Simulation summary

wurtzite-type ZnO containing La at 8.33% of cation sites and charge-balancing cation vacancies at 4.17% of cation sites, no applied stress, one quasirandom Zn42La4O48 supercell, lowest-energy route found for polarity inversion of 48 f.u., path unconstrained by HSE06 on r2SCAN+rVV10 geometries (remark: not checked against measurements) → switching barrier E_b 51.2 meV per formula unit
wurtzite AlN co-doped with Ca (16.7% of cation sites) and Ti (16.7% of cation sites), (0001)-oriented film at +1% biaxial strain, single Al32Ca8Ti8N48 special quasirandom structure, lowest unconstrained polarization-switching path found for 48 formula units by DFT-LDA (remark: not checked against measurements) → switching barrier E_b 46.6 meV per formula unit
polar Pca2₁ HfO2 with cation-site fractions of 3.12% Ba and 3.12% Mo, no applied stress, one quasirandom Hf30BaMoO64 supercell, single-domain homogeneous reversal, Pbcm-mediated, O crossing from one side of the cation planes to the other by DFT-LDA (remark: not checked against measurements) → switching barrier E_b 143.1 meV per formula unit, energy of the switched state relative to the initial state, with the dopant sites unchanged 0.6 meV per formula unit, c-axis spontaneous polarization, half the polarization change on switching 67.0 μC/cm2
wurtzite ZnO with Li on 4.17% of the cation sites and Al on 4.17% of the cation sites, stress-free, one quasi-random Zn44Li2Al2O48 cell, uniform polarization reversal through the layered hexagonal structure by HSE06 on r2SCAN+rVV10 geometries (remark: not checked against measurements) → switching barrier E_b 118.7 meV per formula unit
polar orthorhombic ZrO2 (space group 29) with a cation-site Sn fraction of 6.25%, film orientation (111), biaxial strain -2%, one Zr30Sn2O64 SQS, switching path: uniform, via Pbcm, oxygen through the cation planes by r2SCAN meta-GGA (remark: not checked against measurements) → switching barrier E_b 124.8 meV per formula unit, energy of the switched state relative to the initial state, with the dopant sites unchanged -4.7 meV per formula unit, c-axis spontaneous polarization, half the polarization change on switching 67.6 μC/cm2
wurtzite-type ZnO containing La at 4.17% of cation sites and charge-balancing cation vacancies at 2.08% of cation sites, no applied stress, one quasirandom Zn45La2O48 supercell, lowest-energy route found for polarity inversion of 48 f.u., path unconstrained by DFT-LDA (remark: not checked against measurements) → switching barrier E_b 54.1 meV per formula unit
polar Pca2₁ ZrO2 with cation-site fractions of 6.25% Y and 6.25% V, zero stress, single Zr28Y2V2O64 SQS, homogeneous polarization switching via the tetragonal phase by r2SCAN+rVV10 (remark: not checked against measurements; the path passes a structure below both polar states; probably an upper bound) → switching barrier E_b 5.7 meV per formula unit
w-ZnO:Be with Be at 8.33% of cation sites, (0001)-oriented film at +1% biaxial strain, single Zn44Be4O48 special quasirandom structure, lowest unconstrained polarization-switching path found for 48 formula units by DFT-LDA (remark: not checked against measurements) → switching barrier E_b 60.4 meV per formula unit
polar orthorhombic (Pca21) Hf0.5Zr0.5O2, (101) film at 0% biaxial strain, one quasi-random Hf16Zr16O64 cell, lowest unconstrained path found for polarization reversal in 32 formula units by r2SCAN meta-GGA (remark: not checked against measurements) → switching barrier E_b 61.7 meV per formula unit
polar Pca2₁ HfO2 with cation-site fractions of 6.25% La and 6.25% Nb, (001)-oriented film at -2% biaxial strain, single Hf28La2Nb2O64 special quasirandom structure, lowest unconstrained polarization-switching path found for 32 formula units by DFT-LDA (remark: not checked against measurements) → switching barrier E_b 32.6 meV per formula unit
polar Pca2₁ HfO2 with cation-site fractions of 6.25% Sr and 6.25% Mo, zero stress, single Hf28Sr2Mo2O64 SQS, homogeneous polarization switching via the tetragonal phase by DFT (PBEsol) (remark: not checked against measurements) → switching barrier E_b 26.0 meV per formula unit, energy of the switched state relative to the initial state, with the dopant sites unchanged -11.5 meV per formula unit, c-axis spontaneous polarization, half the polarization change on switching 51.6 μC/cm2
wurtzite ZnO co-doped with Na (4.17% of cation sites) and Y (4.17% of cation sites), no applied stress, one quasirandom Zn44Na2Y2O48 supercell, lowest-energy route found for polarity inversion of 48 f.u., path unconstrained by DFT-LDA (remark: not checked against measurements) → switching barrier E_b 59.5 meV per formula unit
polar orthorhombic (Pca21) HfO2 with Ca on 6.25% of the cation sites and compensating vacancies on 3.12% of the O sites, (111) film at -2% biaxial strain, one quasi-random Hf30Ca2O62 cell, uniform polarization reversal through the tetragonal structure by r2SCAN meta-GGA (remark: not checked against measurements; the tetragonal structure is distorted) → switching barrier E_b 54.3 meV per formula unit, energy of the switched state relative to the initial state, with the dopant sites unchanged 48.3 meV per formula unit, c-axis spontaneous polarization, half the polarization change on switching 45.8 μC/cm2
wurtzite AlN co-doped with Mg (16.7% of cation sites) and Zr (16.7% of cation sites), (0001)-oriented film at +3% biaxial strain, single Al32Mg8Zr8N48 special quasirandom structure, lowest unconstrained polarization-switching path found for 48 formula units by HSE06 on r2SCAN+rVV10 geometries (remark: not checked against measurements) → switching barrier E_b 43.5 meV per formula unit
wurtzite Zn0.67Mg0.33O with Li on 8.33% of the cation sites and compensating vacancies on 4.17% of the O sites, stress-free, one quasi-random Zn28Mg16Li4O46 cell, lowest unconstrained path found for polarization reversal in 48 formula units by DFT (PBEsol) (remark: not checked against measurements) → switching barrier E_b 43.3 meV per formula unit
wurtzite Al0.75Sc0.25N with O on 6.25% of the anion sites and compensating vacancies on 2.08% of the cation sites, (0001) film at +3% biaxial strain, one quasi-random Al35Sc12N45O3 cell, lowest unconstrained path found for polarization reversal in 48 formula units by DFT-LDA (remark: not checked against measurements) → switching barrier E_b 46.7 meV per formula unit
cation–anion codoped Pca2₁ ZrO2 (Sc on 6.25% of cation sites, Cl on 3.12% of anion sites), no applied stress, one quasirandom Zr30Sc2O62Cl2 supercell, lowest-energy route found for polarity inversion of 32 f.u., path unconstrained by DFT (PBEsol) (remark: not checked against measurements) → switching barrier E_b 39.1 meV per formula unit
polar orthorhombic HfO2 (space group 29) with cation-site La at 12.5% and compensating O vacancies on 3.12% of the O sublattice, (001)-oriented film at -2% biaxial strain, single Hf28La4O62 special quasirandom structure, lowest unconstrained polarization-switching path found for 32 formula units by r2SCAN+rVV10 (remark: not checked against measurements; the polar phase is strongly distorted) → switching barrier E_b 80.6 meV per formula unit
polar orthorhombic (Pca21) Hf0.5Zr0.5O2 with La on 6.25% of the cation sites and Ta on 6.25% of the cation sites, (001) film at 0% biaxial strain, one quasi-random Hf14Zr14La2Ta2O64 cell, uniform polarization reversal with oxygen crossing the cation planes, through Pbcm by r2SCAN meta-GGA (remark: not checked against measurements) → switching barrier E_b 152.6 meV per formula unit, energy of the switched state relative to the initial state, with the dopant sites unchanged 0.3 meV per formula unit, c-axis spontaneous polarization, half the polarization change on switching 70.0 μC/cm2
wurtzite AlN co-doped with Ca (16.7% of cation sites) and Hf (16.7% of cation sites), (0001)-oriented film at +1% epitaxial strain, biaxial, one Al32Ca8Hf8N48 special quasirandom structure, uniform switching through the hexagonal layered (h-BN-type) phase by DFT (PBEsol) (remark: not checked against measurements) → switching barrier E_b 214.9 meV per formula unit, energy of the switched state relative to the initial state, with the dopant sites unchanged -15.1 meV per formula unit, c-axis spontaneous polarization, half the polarization change on switching 105.2 μC/cm2
polar orthorhombic (Pca21) ZrO2 with Zn on 3.12% of the cation sites and W on 3.12% of the cation sites, stress-free, one quasi-random Zr30ZnWO64 cell, uniform polarization reversal with oxygen crossing the cation planes, through Pbcm by HSE06 on r2SCAN+rVV10 geometries (remark: not checked against measurements) → switching barrier E_b 159.8 meV per formula unit
polar Pca2₁ HfO2 with cation-site fractions of 6.25% Sc and 3.12% W, zero stress, single Hf29Sc2WO64 SQS, homogeneous polarization switching via the tetragonal phase by r2SCAN meta-GGA (remark: not checked against measurements) → switching barrier E_b 76.7 meV per formula unit, energy of the switched state relative to the initial state, with the dopant sites unchanged -2.0 meV per formula unit, c-axis spontaneous polarization, half the polarization change on switching 51.7 μC/cm2
wurtzite AlN co-doped with Be (8.33% of cation sites) and Zr (8.33% of cation sites), no applied stress, one quasirandom Al40Be4Zr4N48 supercell, lowest-energy route found for polarity inversion of 48 f.u., path unconstrained by DFT (PBEsol) (remark: not checked against measurements) → switching barrier E_b 72.7 meV per formula unit
wurtzite AlN co-doped with Ca (8.33% of cation sites) and Zr (8.33% of cation sites), (0001)-oriented film at +1% epitaxial strain, biaxial, one Al40Ca4Zr4N48 special quasirandom structure, uniform switching through the hexagonal layered (h-BN-type) phase by DFT (PBEsol) (remark: not checked against measurements) → switching barrier E_b 256.0 meV per formula unit, energy of the switched state relative to the initial state, with the dopant sites unchanged 12.5 meV per formula unit, c-axis spontaneous polarization, half the polarization change on switching 115.2 μC/cm2
polar orthorhombic HfO2 (space group 29) with cation-site Gd at 6.25% and compensating O vacancies on 1.56% of the O sublattice, film orientation (111), biaxial strain -2%, one Hf30Gd2O63 SQS, switching path: uniform, via Pbcm, oxygen through the cation planes by HSE06 on r2SCAN+rVV10 geometries (remark: not checked against measurements) → switching barrier E_b 171.8 meV per formula unit
orthorhombic (oIII, Pca2_1) Hf0.5Zr0.5O2 with 1.56% of its oxygen sites left vacant without charge compensation, film orientation (111), biaxial strain -2%, one Hf16Zr16O63 SQS, switching path: uniform, via Pbcm, oxygen through the cation planes by DFT-LDA (remark: not checked against measurements) → switching barrier E_b 116.5 meV per formula unit, energy of the switched state relative to the initial state, with the dopant sites unchanged 2.8 meV per formula unit, c-axis spontaneous polarization, half the polarization change on switching 63.7 μC/cm2
polar orthorhombic HfO2 (space group 29) with a cation-site Sn fraction of 6.25%, (001) epitaxial film, biaxial strain of -2%, alloy modelled by one Hf30Sn2O64 SQS, spatially uniform switching via a tetragonal structure by DFT-LDA (remark: not checked against measurements) → switching barrier E_b 77.3 meV per formula unit, energy of the switched state relative to the initial state, with the dopant sites unchanged 0.6 meV per formula unit, c-axis spontaneous polarization, half the polarization change on switching 61.2 μC/cm2
polar orthorhombic Hf0.5Zr0.5O2 whose cation sites are 3.12% La and 3.12% Gd, with 1.56% of the O sites vacant to compensate, no applied stress, one quasirandom Hf15Zr15LaGdO63 supercell, lowest-energy route found for polarity inversion of 32 f.u., path unconstrained by DFT (PBEsol) (remark: not checked against measurements) → switching barrier E_b 35.9 meV per formula unit
polar orthorhombic (Pca21) Hf0.5Zr0.5O2 with Ge on 3.12% of the cation sites and Ti on 3.12% of the cation sites, stress-free, one quasi-random Hf15Zr15GeTiO64 cell, lowest unconstrained path found for polarization reversal in 32 formula units by DFT (PBEsol) (remark: not checked against measurements; may be too low; the saddle is unconfirmed) → switching barrier E_b 27.5 meV per formula unit
w-AlN:Y with Y at 33.3% of cation sites, (0001)-oriented film at -1% epitaxial strain, biaxial, one Al32Y16N48 special quasirandom structure, uniform switching through the hexagonal layered (h-BN-type) phase by HSE06 on r2SCAN+rVV10 geometries (remark: not checked against measurements) → switching barrier E_b 377.1 meV per formula unit
polar Pca2₁ ZrO2 with cation-site fractions of 6.25% La and 6.25% Ta, (001)-oriented film at 0% biaxial strain, single Zr28La2Ta2O64 special quasirandom structure, lowest unconstrained polarization-switching path found for 32 formula units by HSE06 on r2SCAN+rVV10 geometries (remark: not checked against measurements) → switching barrier E_b 17.4 meV per formula unit
polar Pca2₁ ZrO2 with cation-site fractions of 3.12% Ge and 3.12% Sn, no applied stress, one quasirandom Zr30GeSnO64 supercell, lowest-energy route found for polarity inversion of 32 f.u., path unconstrained by r2SCAN meta-GGA (remark: not checked against measurements) → switching barrier E_b 12.7 meV per formula unit